First-principles data

HSE06 + spin-orbit coupling run on NaCl-type hafnium(IV) carbide, free carriers (electrons) finished: Seebeck coefficient at 600 K (doping 1e+18 per cm³) = -18 μV/K, Seebeck coefficient at 600 K (doping 1e+19 per cm³) = -18 μV/K, Seebeck coefficient at 600 K (doping 1e+20 per cm³) = -18 μV/K, Seebeck coefficient at 600 K (doping 1e+21 per cm³) = -17 μV/K
r2SCAN + spin-orbit coupling run on BaSiO3 [R-3m], electrons finished: Seebeck coefficient at 600 K (doping 1e+18 per cm³) = -482 μV/K, Seebeck coefficient at 600 K (doping 1e+19 per cm³) = -287 μV/K, Seebeck coefficient at 600 K (doping 1e+20 per cm³) = -118 μV/K
HSE06 + spin-orbit coupling run on Ba2 Ge1 S2 Se2 [#11], free carriers (electrons) finished: Seebeck coefficient at 600 K (doping 1e+18 per cm³) = -560 μV/K, Seebeck coefficient at 600 K (doping 1e+19 per cm³) = -364 μV/K, Seebeck coefficient at 600 K (doping 1e+20 per cm³) = -187 μV/K, Seebeck coefficient at 600 K (doping 1e+21 per cm³) = -68 μV/K
r2SCAN + spin-orbit coupling run on Ge3 O12 Sb4 [#220], p-type carriers finished: Seebeck coefficient at 600 K (doping 1e+18 per cm³) = 740 μV/K, Seebeck coefficient at 600 K (doping 1e+19 per cm³) = 542 μV/K, Seebeck coefficient at 600 K (doping 1e+20 per cm³) = 343 μV/K, Seebeck coefficient at 600 K (doping 1e+21 per cm³) = 143 μV/K
HSE06 + spin-orbit coupling run on Hg2 I1 Na1 O2 [#180], p-type carriers finished: Seebeck coefficient at 600 K (doping 1e+18 per cm³) = 700 μV/K, Seebeck coefficient at 600 K (doping 1e+19 per cm³) = 501 μV/K, Seebeck coefficient at 600 K (doping 1e+20 per cm³) = 304 μV/K, Seebeck coefficient at 600 K (doping 1e+21 per cm³) = 117 μV/K
r2SCAN + spin-orbit coupling run on AuPO4 (gold(III) phosphate) [#15], p-type carriers finished: Seebeck coefficient at 600 K (doping 1e+18 per cm³) = 811 μV/K, Seebeck coefficient at 600 K (doping 1e+19 per cm³) = 612 μV/K, Seebeck coefficient at 600 K (doping 1e+20 per cm³) = 414 μV/K, Seebeck coefficient at 600 K (doping 1e+21 per cm³) = 214 μV/K
r2SCAN + spin-orbit coupling run on O4 Pd3 Tl1 [#225], free carriers (electrons) (remark: The undoped crystal's own electrons and holes change the coefficient by 10 μV/K or more up to 10¹⁸ per cm³ at 900 K, and the second set's often at heavier doping and lower temperature too. Those values hang on the gap, and on giving electrons and holes the same relaxation time. r2SCAN usually makes a gap too narrow. HSE06 gives these bands a gap of 1.96 eV) finished: Seebeck coefficient at 600 K (doping 1e+18 per cm³) = -676 μV/K, Seebeck coefficient at 600 K (doping 1e+19 per cm³) = -480 μV/K, Seebeck coefficient at 600 K (doping 1e+20 per cm³) = -302 μV/K, Seebeck coefficient at 600 K (doping 1e+21 per cm³) = -191 μV/K
r2SCAN + spin-orbit coupling run on MgF2 [Pbcn], holes (remark: The holes are so heavy that they may hop rather than move in bands, which the calculation assumes) finished: Seebeck coefficient at 600 K (doping 1e+18 per cm³) = 918 μV/K, Seebeck coefficient at 600 K (doping 1e+19 per cm³) = 720 μV/K, Seebeck coefficient at 600 K (doping 1e+20 per cm³) = 522 μV/K, Seebeck coefficient at 600 K (doping 1e+21 per cm³) = 326 μV/K
r2SCAN + spin-orbit coupling run on Ba2 Br2 O1 [#72], free carriers (electrons) finished: Seebeck coefficient at 600 K (doping 1e+18 per cm³) = -517 μV/K, Seebeck coefficient at 600 K (doping 1e+19 per cm³) = -321 μV/K, Seebeck coefficient at 600 K (doping 1e+20 per cm³) = -142 μV/K
HSE06 + spin-orbit coupling run on Pt2 Rb1 S3 [#166], p-type carriers finished: Seebeck coefficient at 600 K (doping 1e+18 per cm³) = 751 μV/K, Seebeck coefficient at 600 K (doping 1e+19 per cm³) = 553 μV/K, Seebeck coefficient at 600 K (doping 1e+20 per cm³) = 355 μV/K, Seebeck coefficient at 600 K (doping 1e+21 per cm³) = 158 μV/K
HSE06 + spin-orbit coupling run on Hg1 Mg3 S4 [#215], free carriers (electrons) finished: Seebeck coefficient at 600 K (doping 1e+18 per cm³) = -397 μV/K, Seebeck coefficient at 600 K (doping 1e+19 per cm³) = -208 μV/K, Seebeck coefficient at 600 K (doping 1e+20 per cm³) = -69 μV/K
r2SCAN + spin-orbit coupling run on B6 Cr2 Th1 [#71], p-type carriers (remark: The undoped crystal's own electrons and holes change the coefficient by 10 μV/K or more up to 10²¹ per cm³ at 300 K, up to 10²¹ at 600 K and up to 10²¹ at 900 K, and the second set's often at heavier doping and lower temperature too. Those values hang on the overlap, and on giving electrons and holes the same relaxation time. r2SCAN can close a real gap) finished: Seebeck coefficient at 600 K (doping 1e+18 per cm³) = 15 μV/K, Seebeck coefficient at 600 K (doping 1e+19 per cm³) = 15 μV/K, Seebeck coefficient at 600 K (doping 1e+20 per cm³) = 15 μV/K, Seebeck coefficient at 600 K (doping 1e+21 per cm³) = 16 μV/K